Calculated properties

Bi4Cu4S9 (Pnma, No. 62) / r2SCAN / band centre from the valence band top (filled shells, S 3p) -3.58 eV
Cs3InP2 (P-1, No. 2) / r²SCAN+rVV10 / band centre from the valence band top (filled shells, P 3p) -1.25 eV
BaAg2ZrS4 (I222, No. 23) / r²SCAN+rVV10 / band centre from the valence band top (filled shells, S 3p) -3.49 eV
La3FeGaS7 (P63, No. 173) / r2SCAN / band centre from the valence band top (filled shells, Ga 4s) -8.40 eV / electrons per atom (filled shells, Ga 4p) 1.6 / electrons per atom (filled shells, S 3p) 4.7 / band centre from the valence band top (filled shells, S 3p) -3.02 eV
KPuS2 (R-3m, No. 166) / r²SCAN+rVV10 / band centre from the valence band top (filled shells, S 3p) -3.17 eV
CsRbPaBr6 (P-31c, No. 163) / r²SCAN+rVV10 / band centre from the valence band top (filled shells, Pa 5f) -1.31 eV / electrons per atom (filled shells, Br 4p) 5.4 / band centre from the valence band top (filled shells, Br 4p) -3.33 eV
C12H32Se2Si4 (P-1) / r²SCAN+rVV10 / band centre from the valence band top (filled shells, Se 4p) -2.34 eV
KGdTe4 (P4/nbm, No. 125) / r²SCAN+rVV10 / band centre from the valence band top (filled shells, Te 5s) -11.36 eV / electrons per atom (filled shells, Te 5p) 4.4 / band centre from the valence band top (filled shells, Te 5p) -2.91 eV
CsDyMnCl6 (P312) / r²SCAN+U+rVV10 / band centre from the valence band top (filled shells, Cl 3p) -2.00 eV
CeAg2Br8 (C2/m, No. 12) / r²SCAN+rVV10 / band centre from the valence band top (filled shells, Br 4p) -1.95 eV
K2NaIn3I6 (C2/m, No. 12) / r²SCAN+rVV10 / band centre from the valence band top (filled shells, I 5p) -2.00 eV
Ba3Al2Sb4 (Pnma, No. 62) / r²SCAN+rVV10 / band centre from the valence band top (filled shells, Sb 5p) -1.86 eV
ZnIn2Te2Se2 (P1) / r²SCAN+rVV10 / band centre from the valence band top (filled shells, Te 5s) -10.76 eV / electrons per atom (filled shells, Te 5p) 4.5 / band centre from the valence band top (filled shells, Te 5p) -2.17 eV / electrons per atom (filled shells, Se 4p) 4.7 / band centre from the valence band top (filled shells, Se 4p) -2.63 eV
Rb2Ce2MgS6 (C2/m, No. 12) / r²SCAN+rVV10 / band centre from the valence band top (filled shells, S 3p) -1.02 eV
Cs2Sn3Br8 (C2/m, No. 12) / r²SCAN+rVV10 / band centre from the valence band top (filled shells, Br 4p) -2.16 eV
Cs3TlV2Cl9 (C2/m, No. 12) / r²SCAN+U+rVV10 / band centre from the valence band top (filled shells, V 3d) -1.82 eV / electrons per atom (filled shells, Cl 3p) 5.6 / band centre from the valence band top (filled shells, Cl 3p) -3.11 eV
Ca3Ce2TiAs6 (C2/m, No. 12) / r2SCAN / band centre from the valence band top (filled shells, As 4s) -9.77 eV / electrons per atom (filled shells, As 4p) 4.1 / band centre from the valence band top (filled shells, As 4p) -1.71 eV
Pb2Br3Cl (P3m1) / r²SCAN+rVV10 / band centre from the valence band top (filled shells, Cl 3p) -2.09 eV
SrSbS2I (P21/m, No. 11) / r²SCAN+rVV10 / band centre from the valence band top (filled shells, I 5p) -1.57 eV
Y2AgAuSe4 (P-6m2, No. 187) / r²SCAN+rVV10 / band centre from the valence band top (filled shells, Se 4p) -2.30 eV
Li2Sr2UTe5 (C2/m, No. 12) / r²SCAN+rVV10 / band centre from the valence band top (filled shells, Te 5p) -2.09 eV
Rb2AgNp3S8 (P1, No. 1) / r²SCAN+rVV10 / band centre from the valence band top (filled shells, Np 5f) -1.13 eV / electrons per atom (filled shells, S 3p) 4.5 / band centre from the valence band top (filled shells, S 3p) -2.39 eV
Bi2ZnS4 (C2/m, No. 12) / r2SCAN / band centre from the valence band top (filled shells, S 3p) -2.30 eV
AgIn2AsSe2 (I-4m2, No. 119) / r²SCAN+rVV10 / band centre from the valence band top (filled shells, As 4s) -10.85 eV / electrons per atom (filled shells, As 4p) 3.8 / band centre from the valence band top (filled shells, As 4p) -2.84 eV / electrons per atom (filled shells, Se 4p) 4.7 / band centre from the valence band top (filled shells, Se 4p) -2.91 eV
KSn2VCl8 (P-1, No. 2) / r²SCAN+U+rVV10 / band centre from the valence band top (filled shells, V 3d) -2.05 eV / electrons per atom (filled shells, Cl 3p) 5.5 / band centre from the valence band top (filled shells, Cl 3p) -2.62 eV
KMnPaSe4 (P21/m, No. 11) / r²SCAN+rVV10 / band centre from the valence band top (filled shells, Pa 5f) -1.72 eV / electrons per atom (filled shells, Se 4p) 4.6 / band centre from the valence band top (filled shells, Se 4p) -2.71 eV
K2GeTe4 (P21/c, No. 14) / r²SCAN+rVV10 / band centre from the valence band top (filled shells, Te 5s) -10.32 eV / electrons per atom (filled shells, Te 5p) 4.5 / band centre from the valence band top (filled shells, Te 5p) -1.73 eV
Sn4SeBr6 (Cm, No. 8) / r²SCAN+rVV10 / band centre from the valence band top (filled shells, Br 4p) -2.51 eV
Ba3CeSe7 (Imm2, No. 44) / r²SCAN+rVV10 / band centre from the valence band top (filled shells, Se 4p) -1.69 eV
CeS2Cl2 (C2/m, No. 12) / r²SCAN+rVV10 / band centre from the valence band top (filled shells, Cl 3p) -2.95 eV
Ge5TeSe4 (C2/m, No. 12) / r2SCAN / band centre from the valence band top (filled shells, Te 5p) -3.61 eV / electrons per atom (filled shells, Se 4p) 4.3 / band centre from the valence band top (filled shells, Se 4p) -3.76 eV
Rb3MnSc3S8 (R-3m, No. 166) / r²SCAN+rVV10 / band centre from the valence band top (filled shells, S 3p) -2.09 eV